Si0.5Ge0.5(100)-(2×1) with one H per dimer atom, after adsorption of 2.4 HCl per nm², 1.23 nm² cell | r2SCAN+rVV10 (remark: a rebuilt layer, which a real surface needn't reach; one random arrangement of the alloy; this method missed its lab check on level shifts) | vacuum-referenced VBM of the slab's upper half: -5.39 eV | CBM of the slab's upper half vs. vacuum: -3.79 eV
(Mg, W) co-doped monoclinic ZrO2 (P21/c) with 6.25% Mg and 6.25% W on the cation sites, stress-free, one quasi-random Zr28Mg2W2O64 cell | HSE06 on r2SCAN+rVV10 geometries (remark: not checked against measurements) | computed band gap (counting any defect levels): 3.9 eV
zinc-blende GaP in F-43m, Ga on P's site, in its lowest form at each charge | DFT-HSE06 (remark: not checked against measurements) | hydrostatic strain-induced shift in formation energy for charge state q = -2 at ΔV/V = -1.5%, with EF at the valence band maximum: 78 meV | hydrostatic strain-induced shift in formation energy for charge state q = -2 at ΔV/V = +1.5%, with EF at the valence band maximum: -80 meV | ΔEf at -2% biaxial strain in the (001) plane, lowest-energy defect orientation, q = -2, EF = E_VBM: -52 meV | ΔEf at +2% biaxial strain in the (001) plane, lowest-energy defect orientation, q = -2, EF = E_VBM: -405 meV | ΔE_form (-1% strain, uniaxial stress ∥ [110], q = -2, EF at VBM, most stable orientation): -92 meV | ΔE_form (+1% strain, uniaxial stress ∥ [110], q = -2, EF at VBM, most stable orientation): -98 meV
Rh in place of one Si atom in the top plane of the Si-terminated PtSi(011) surface, axes b < a < c, Rh relaxes off the site | rev-vdW-DF2 | height of Rh relative to the top atomic plane of the clean surface: -1.95 Å | off-centre displacement of the rhodium atom: 1.95 Å | shortest Rh–Si distance: 2.23 Å | shortest Rh–Pt distance: 2.64 Å | net charge on rhodium (Bader partitioning): -0.83 e | maximum host-atom displacement: 1.02 Å
the reaction Al(CH3CH(CH2)CH3)* → Al* + CH3CH(CH2)CH3* on Al/Cu-terminated θ-CuAl2(101) | RPBE//rev-vdW-DF2 (remark: this method puts whole depositions too far uphill) | energy change of the surface reaction, each species adsorbed on its own: 0.20 eV
gaseous Ru(allyl)(CO), name: (allyl)(carbonyl)ruthenium | binary-encounter-Bethe (BEB) theory on G0W0 levels//ωB97X-D3(BJ) (remark: not checked against measurements) | peak electron-impact TICS: 18.8 Å² | incident electron energy at maximum ionization cross section: 74 eV
reaction SiH2I2* → SiHI2* + H* on Si-terminated MnP-type RhSi(011) (axes b < a < c) precovered with 4.4 PF3 per nm², 1.58 nm² cell | optB88-vdW//rev-vdW-DF2 (remark: not checked against measurements) | energy change of the surface reaction, each species adsorbed on its own: -0.08 eV
SiH3SiH2SiH2 adsorbed on Co/Si-terminated CoSi(100) precovered with 1.3 iPr-amd per nm², 1.56 nm² cell, iPr-amd: N,N'-diisopropylacetamidinate | RPBE//rev-vdW-DF2 (remark: the same calculation in rev-vdW-DF2 missed its lab check on clean surfaces; an adsorbate has partly split; an adsorbed state may be short-lived; the clean surface was searched harder than the layer; the clean surface's cell may differ in width) | change in E_ads with respect to the pristine surface (positive = less strongly bound): 1.23 eV
amorphous In-Ga-Zn oxide (In:Ga:Zn = 1:4:1), Ga atom (with a share of the trapped electrons; neighbours O at 1.87, 1.94 and 1.95 Å; nearest metal Ga at 2.46 Å; 1.35 Å from the defect) at an O vacancy (charge 0; the missing O was bonded to 3 Ga; nearest metals Ga at 1.4 Å, Ga at 1.7 Å, Ga at 2.0 Å, Ga at 3.3 Å and Ga at 3.7 Å) | HSE06 on r2SCAN geometries (remark: such values missed their lab check; a learned potential made the glass; includes a lasting rearrangement of the glass) | nuclear quadrupole coupling constant C_Q of ⁷¹Ga: -28.3 MHz | quadrupolar asymmetry parameter ηQ: 0.29
Si(001) with an overlayer of HfO2, O atom (bonded to 3 Hf at 1.96 to 2.20 Å; 4.5 Å from the defect's centre; 2.2 Å into the amorphous HfO2 from the interface) at an O vacancy (charge 0; 2.7 Å into the amorphous HfO2 from the interface) in a stack | PBEsol ΔSCF on HSE06 geometries (remark: atoms' shifts narrowly missed their lab check; one small model of the interface) | change in the same atom's O 1s binding energy on introducing the defect: 0.03 eV | initial-state component of the O 1s CLS vs. the same atom in the defect-free cell: 0.03 eV | final-state component of the O 1s CLS vs. the same atom in the defect-free cell: 0.00 eV
Si(CH3)2(N(C(CH3)(NCH3))(CH3))* → Si(CH3)(N(C(CH3)(NCH3))(CH3))* + CH3* on the Co(0001) surface | rev-vdW-DF2 | breaking Si-C bond distance at the TS: 2.33 Å | TS imaginary mode frequency with a frozen slab (absolute value): 161 1/cm | net QTAIM charge on the adsorbate in the transition state: -0.06 e | ZPE correction to the forward barrier: -0.06 eV
Al4Sb3As in P-43m, K on Al's site, an ordered alloy | DD-RSH-CAM (remark: a further charge may be stable) | max. stable charge state q: 1 e | lower end of the stable charge-state range: -2 e
amorphous indium gallium oxide with an atomic In:Ga ratio of 2:1, O atom (bonded to 4 In; 3.55 Å from the defect) at an O vacancy holding one H (charge +1; as H on metal; the missing O was bonded to 1 In and 2 Ga; nearest metals In at 1.6 Å, Ga at 1.9 Å, Ga at 3.2 Å, In at 3.2 Å and Ga at 3.3 Å) | HSE06 on r2SCAN geometries (remark: such values missed their lab check; a learned potential made the glass; includes a lasting rearrangement of the glass) | C_Q(¹⁷O): 1.16 MHz
Ge(110), with one H on each top Ge atom, etch step (*Ge)(*GeH)GeI2 + HI(g) → (*Ge)GeI3 + *GeH2 (HI breaking the Ge-Ge chain bond; once the site has reacted with 1 HI), 1.36 nm² cell | RPBE//r2SCAN+rVV10 (remark: r2SCAN+rVV10 missed its lab check on barriers; a higher saddle may lie on the way; a lower path may exist; other bonds change too; the saddle covers only a later part of the step; the saddle covers only part of the step) | backward activation energy Ea,b: 1.83 eV
cubic BAs in F-43m, interstitial Co, in the lowest form on its migration path | DFT-r2SCAN (remark: not checked against measurements) | lowest eigenvalue of the elastic dipole tensor in charge state 0 (positive for lattice expansion): 6.2 eV | middle principal value of the elastic dipole tensor Pij at q = 0 (positive = expands the crystal): 7.4 eV | largest eigenvalue of the defect force-dipole tensor at charge 0 (positive when the defect expands the lattice): 7.4 eV
gaseous Ru(CO)4(NH3), name: amminetetracarbonylruthenium | binary-encounter-Bethe (BEB) theory on G0W0 levels//ωB97X-D3(BJ) (remark: not checked against measurements) | Maxwell-averaged electron ionisation rate coefficient ⟨σv⟩ at Te = 2 eV: 1e-15 m³/s | Maxwell-averaged electron ionisation rate coefficient ⟨σv⟩ at Te = 3 eV: 5.9e-15 m³/s | Maxwell-averaged electron ionisation rate coefficient ⟨σv⟩ at Te = 5 eV: 3.1e-14 m³/s | Maxwell-averaged electron ionisation rate coefficient ⟨σv⟩ at Te = 10 eV: 1.5e-13 m³/s